1. gaseous AlCl2(hfac)⁻, doublet, anion of: dichloro(hexafluoroacetylacetonato)aluminium: ωB97X-D3(BJ) zero-point energy 1.897 eV
2. Pca2₁ HfO<sub>2</sub> with 12.5% La on cation sites and 6.25% F on anion sites, no applied stress, one quasirandom Hf<sub>28</sub>La<sub>4</sub>O<sub>60</sub>F<sub>4</sub> supercell, single-domain homogeneous reversal by way of the T phase (P4_2/nmc): GGA-PBEsol (remark: the same calculation in r2SCAN+rVV10 missed its lab check; the tetragonal structure is distorted; real films switch at far lower fields) intrinsic coercive field from the path's steepest slope (forward) 16.8 MV/cm, intrinsic coercive field from the path's steepest slope (backward) 9.7 MV/cm
3. prereaction complex for the ligand exchange Zn(CH<sub>3</sub>)<sub>2</sub>(g) + SiH<sub>3</sub>N(CH<sub>3</sub>)<sub>2</sub>(g) → Zn(N(CH<sub>3</sub>)<sub>2</sub>)(CH<sub>3</sub>)(g) + SiH<sub>3</sub>CH<sub>3</sub>(g), singlet state: r2SCAN-D4//ωB97X-D3(BJ) (remark: not checked against measurements) enthalpy at 298 K relative to the separated reactants -29.4 kJ/mol
4. bare W(110), reaction [C2H3O2]* + MoCp2H2 → H* + [C2H3O2]MoH(C5H5)2* (MoCp2H2 = bis(cyclopentadienyl)dihydridomolybdenum) at a full inhibitor layer of acetic acid (bound by AcOH → C2H3O2* + ½ H2; 7.4 per nm²), less one molecule per cell,, 1.48 nm² cell: r2SCAN+rVV10 (remark: not checked against measurements; from a constrained structure, not a true saddle) transition-state energy (relative to the separated reactants) 7.48 eV, activation barrier (from the adsorbed state) 7.92 eV
5. second transition state in the aqueous cleavage of the Sn-O bond of Sn(OH)3-OGa(OH)2(H2O) (a cluster model of an oxide of In, Ga, Zn or Sn, such as IGZO or ITO) by HF with H3O⁺, 3 further explicit waters, etchant at 1 mol/L, its parts already together, a path on which the metal first binds the new group; at this point: 2 H transfers: B3LYP-D4/C-PCM Sn-O distance (bond to the leaving group) 2.408 Å, magnitude of the imaginary frequency 638 cm-1
6. oxygen vacancy containing a single hydrogen atom, low-density amorphous InGaZnO<sub>4</sub>, 5.53 g/cc: HISS (remark: a learned potential made the glass; not checked against measurements; leaves out levels buried in the valence band; some of its traps are shallow in r2SCAN, and may ionise in a larger cell) standard deviation over sites of the filled Kohn-Sham defect level (charge -1) 0.48 eV
7. gas-phase dissociative ionization e⁻ + SiCl2(OMe2) → SiCl2 + Me2O⁺ + 2 e⁻: B2GP-PLYP-D3(BJ)//ωB97X-D3(BJ) (remark: not checked against measurements) thermochemical threshold energy at 0 K 10.51 eV
8. diamond-cubic Ge in #227, complex formed by the vacancy and interstitial H (Va<sub>Ge</sub>–H<sub>i</sub>), net magnetization 0 μB (q = -1), 1 μB (q = -2): DD-r2SCAN (remark: the spin is unsure; depends on the cell's size; such values missed their lab check) vertical emission energy if radiative (electron capture at charge -1) 0.31 eV, vertical photoionization energy (electron release from charge -2) 0.37 eV, vertical emission energy if radiative (hole capture at charge -2) 0.34 eV, vertical photoionization energy (hole release from charge -1) 0.39 eV
9. bare copper(111), reaction Ru(EtCp)2 → Ru(EtCp)* + EtCp* (Ru(EtCp)2 = bis(ethylcyclopentadienyl)ruthenium) at a full inhibitor layer of butylamine (bound by BuNH2 → C4H10N* + ½ H2; 6.1 per nm²), at a gas pressure of 10 Pa, in a 1.48 nm² simulation cell: transition-state theory on optB88-vdW//r2SCAN+rVV10 (remark: not checked against measurements; a surface atom is drawn up, over an unknown barrier; from a constrained structure, not a true saddle; its electronic state is in doubt; the final products' energy is unknown; with estimated vibrations) log10 of the net rate per site in s⁻¹, ignoring competing reactions (150 °C) -42.0, log10 of the net rate per site in s⁻¹, ignoring competing reactions (250 °C) -34.1, log10 of the net rate per site in s⁻¹, ignoring competing reactions (350 °C) -28.7
10. rutile modification of TiO<sub>2</sub>, (101) film strained 25% of the way to the lattice of MoO2, space group P1, the ideal rutile cell's axes, single domain at 0 K and fixed strain: GGA-PBEsol (remark: the same calculation in r2SCAN+rVV10 missed its lab check; its symmetry isn't settled; undoped rutile TiO2 comes out much too soft) permittivity between fields of ±1 MV/cm (normal to the film) 402, polarization induced by 1 MV/cm (normal to the film, in the stiffer sense) 35.38 μC/cm², energy density stored at 1 MV/cm (normal to the film, in the stiffer sense) 12.04 J/cm³
11. amorphous indium gallium zinc oxide with an atomic ratio of In:Ga:Zn = 1:1:4, In atom (bonded to 5 O; 3.75 Å from the defect) at an O vacancy holding one H (charge +1; as H on metal; the missing O was bonded to 4 Zn; nearest metals Zn at 2.1 Å, Zn at 2.3 Å, Zn at 2.4 Å, Zn at 2.6 Å and Zn at 3.3 Å): LAK on r2SCAN geometries (remark: such values missed their lab check, which had only other elements; a learned potential made the glass; includes a lasting rearrangement of the glass) quadrupole coupling C_Q of ¹¹⁵In -211 MHz
12. the gas-phase reaction YCl3(NHMe2) → YCl3 + HNMe2: a collision-limit estimate on PBE0-D3(BJ) (remark: not checked against measurements) log10 of an upper bound on the high-pressure rate constant in s⁻¹ (200 °C) 0.5, log10 of an upper bound on the high-pressure rate constant in s⁻¹ (300 °C) 3.6, log10 of an upper bound on the high-pressure rate constant in s⁻¹ (400 °C) 5.7